Computed values

## gas-phase dissociative ionization e⁻ + EtCOOH → CH3CH2CO⁺ + OH + 2 e⁻, parent molecule: propionic acid
B2GP-PLYP-D3(BJ)//ωB97X-D3(BJ) results
remark: this method's mean absolute error is over its lab check's limit
thermochemical onset at 0 K: 11.29 eV

## β-Si3N4(10-10) with 4.5 NH2 and 4.5 NH per nm², reaction NH2* + HCOOH → O2CH* + NH3 (surface group's replacement), 1.32 nm² cell
transition-state theory on ωB97M-V//r2SCAN+rVV10 with a CCSD(T) cluster correction results
remark: not checked against measurements; a barrierless path may exist
log10 k (s⁻¹) for barrier crossing from the adsorbed state, 300 °C: 2.7
log10 k (s⁻¹) for barrier crossing from the adsorbed state, 400 °C: 4.1